First-principles data

CuMgAsCl (I-4m2) | PBEsol (remark: doubtful: it includes the strain energy of another functional's geometry) | ΔE<sub>f</sub>: -0.44 eV/atom
MnVO4 (Imma) | PBE+U | ΔE<sub>f</sub>: -2.19 eV/atom
Pt<sub>3</sub>FeZr<sub>2</sub> (R-3m) | PBEsol | ΔE<sub>f</sub>: -0.74 eV/atom
TaLiO<sub>3</sub> (R-3c) | LDA (remark: doubtful) | ΔE<sub>f</sub>: -3.07 eV/atom [experimental value: TaLiO3 (hexagonal, R3c): formation enthalpy -1419.2 kJ/mol (298 K)]
TaNbCN (R-3m), R-3m order with 12% unlike pairs | PET-MAD-S 1.6 (machine-learned potential) | ΔE<sub>f</sub>: -0.97 eV/atom
Al<sub>3</sub>GaZn<sub>2</sub>O<sub>8</sub> (R-3m) | PBEsol | ΔE<sub>f</sub>: -2.49 eV/atom
CoFeLa<sub>2</sub>O<sub>6</sub> (P-1) | PBEsol | ΔE<sub>f</sub>: -2.47 eV/atom
HfNbO4 (P2_1) | r2SCAN (remark: doubtful: it includes the strain energy of another functional's geometry) | ΔE<sub>f</sub>: -3.27 eV/atom
Al<sub>3</sub>Zr<sub>3</sub>C<sub>5</sub> (P6<sub>3</sub>/mmc) | r²SCAN+SOC | ΔE<sub>f</sub>: -0.75 eV/atom
RuNb<sub>3</sub>CN<sub>2</sub> (I4mm) | rVV10 | ΔE<sub>f</sub>: -0.46 eV/atom
ordered Ge<sub>0.5</sub>Si<sub>0.5</sub>O<sub>2</sub> (P-3m1) | r2SCAN | ΔE<sub>f</sub>: -2.28 eV/atom
In<sub>2</sub>HgAs<sub>2</sub>Br<sub>2</sub> (C2) | PBE | ΔE<sub>f</sub>: -0.34 eV/atom
V<sub>2</sub>WNbO<sub>8</sub> (Cmm2) | PBE (remark: doubtful: it includes the strain energy of another functional's geometry) | ΔE<sub>f</sub>: -2.36 eV/atom
SnZnN<sub>2</sub> (R-3m) | optB88-vdW | ΔE<sub>f</sub>: 0.02 eV/atom
WMoN2 (P-6m2) | PBE | ΔE<sub>f</sub>: -0.16 eV/atom
Zr<sub>2</sub>HfGeO<sub>8</sub> (P2/m) | rSCAN (remark: doubtful: it includes the strain energy of another functional's geometry) | ΔE<sub>f</sub>: -3.10 eV/atom